First-principles data

MACE-MPA-0+D3(BJ) (machine-learned potential) run on InS (P6_3/mmc), 2D sheet, 3 layers finished: cleaving energy = 0.33 J/m²
optB88-vdW run on HfZrSe2Te2 (Pm), sheet, 2 layers finished: cleaving energy = 0.40 J/m²
PET-OMAD-S+D3(BJ) (machine-learned potential) run on tetradymite-type Sb2SeTe2, 2D sheet, 3 layers finished: cleaving energy = 0.73 J/m²
LDA run on 1T-TiSe2 (P-3m1), 2D sheet, 2 layers finished: cleaving energy = 0.31 J/m²